DFT results

With GGA-PBEsol, we obtain for CHf3N2 in #182 a DOS near EF (about ±0.4 eV) of 0.274 states/eV per atom.
With GGA-PBE, we obtain for PbSe2Ta in #187 (remark: doubtful) a DOS near EF (about ±0.4 eV) of 0.393 states/eV per atom.
Calculations on a neutral N vacancy (site 2 of 4) in Hf2Zr3CN4 in Cm (30-atom cell) with DFT-LDA yield a DOS near EF (about ±0.4 eV) of 0.299 states/eV per atom.
With DFT-LDA, we obtain for a neutral H interstitial in NaAlSi in P4/nmm (24-atom cell) (remark: doubtful: the average over energy may be far from the value at the Fermi level itself, and can even change the other way) a DOS near EF (about ±0.4 eV) of 0.172 states/eV per atom.
With GGA-PBEsol, we obtain for substitutional iron on the cobalt site (site 2 of 2) in C14 Laves phase Co2Ta (12.5% Fe) a DOS near EF (about ±0.4 eV) of 1.332 states/eV per atom, a spin polarization around the Fermi energy of -2.45 % and a maximum spin magnetic moment on a single atom of 1.010 μ_B.
Calculations on a neutral iron-on-palladium antisite defect in iron palladium in #166 (32-atom cell) with GGA-PBE yield a DOS near EF (about ±0.4 eV) of 0.976 states/eV per atom, a spin polarization around the Fermi energy of -65.32 %, a total magnetization of the cell of 53.08 μ_B and a maximum spin magnetic moment on a single atom of 2.937 μ_B.
With GGA-PBEsol, we obtain for substitutional titanium on the zirconium site in ordered Hf0.5Zr0.5C in #123 (1 in 8) a DOS near EF (about ±0.4 eV) of 0.150 states/eV per atom.
With GGA-PBE, we obtain for substitutional iodine on the sulfur site (site 3 of 3) in ordered PdSe0.75S1.25 in #146 (20% I) a DOS near EF (about ±0.4 eV) of 0.614 states/eV per atom.
With DFT-LDA, we obtain for substitutional copper on the manganese site in manganese diboride in #191 (1 in 8) a DOS near EF (about ±0.4 eV) of 0.384 states/eV per atom, a spin polarization around the Fermi energy of 15.40 %, a total magnetization of the cell of 3.391 μ_B and a maximum spin magnetic moment on a single atom of 2.049 μ_B.
Calculations on a neutral copper vacancy defect (site 1 of 2) in ordered Mg0.75Cd0.25Cu2 in #115 (24-atom cell) with DFT-LDA yield a DOS near EF (about ±0.4 eV) of 0.357 states/eV per atom.
With DFT-LDA, we obtain for a substitutional lead atom in body-centered tetragonal elemental tin in #139 (3.12% Pb) a DOS near EF (about ±0.4 eV) of 0.554 states/eV per atom.
Calculations on AlB2-type hafnium diboride in #191 with GGA-PBE yield a DOS near EF (about ±0.4 eV) of 0.095 states/eV per atom.
With PBEsol+D3(BJ), we obtain for substitutional indium on the zinc site in CuZn in #166 (1 in 16) a DOS near EF (about ±0.4 eV) of 0.263 states/eV per atom.
With DFT-LDA, we obtain for a neutral copper vacancy defect in L12 AgCu3 in #221 (32-atom cell) a DOS near EF (about ±0.4 eV) of 0.303 states/eV per atom.
Calculations on a neutral Pt vacancy (site 2 of 3) in Pt3Zn3Al2 in Pm (32-atom cell) with AM05 yield a DOS near EF (about ±0.4 eV) of 0.283 states/eV per atom.
With r²SCAN, we obtain for C2Mo3N2Ti in #156 a DOS near EF (about ±0.4 eV) of 0.324 states/eV per atom, a spin polarization around the Fermi energy of -7.14 % and a maximum spin magnetic moment on a single atom of 0.407 μ_B.
Calculations on AgF3Rb in #221 with DFT-LDA yield a DOS near EF (about ±0.4 eV) of 0.254 states/eV per atom.
Calculations on Al3Cu4Ru3 in #6 with GGA-PBEsol yield a DOS near EF (about ±0.4 eV) of 0.566 states/eV per atom.
With SCAN, we obtain for substitutional hafnium on the niobium site (3-fold site) in AlC3Nb4 in #194 (12.5% Hf) a DOS near EF (about ±0.4 eV) of 0.234 states/eV per atom.
Calculations on TiMoSe4 in P-6m2 with rev-vdW-DF2 yield a DOS near EF (about ±0.4 eV) of 0.319 states/eV per atom.
With r²SCAN, we obtain for a neutral zirconium-on-vanadium antisite defect in C15 V2Zr (24-atom cell) a DOS near EF (about ±0.4 eV) of 1.714 states/eV per atom.
With r²SCAN, we obtain for a neutral zirconium vacancy defect in zirconium sulfocarbide MAX phase in #194 (32-atom cell) a DOS near EF (about ±0.4 eV) of 0.240 states/eV per atom.
Calculations on As3Bi2Ca3PZn6 in #157 with optB88-vdW yield a DOS near EF (about ±0.4 eV) of 0.038 states/eV per atom.
Calculations on molybdenum tetraboride in #71 with revPBE yield a DOS near EF (about ±0.4 eV) of 0.105 states/eV per atom.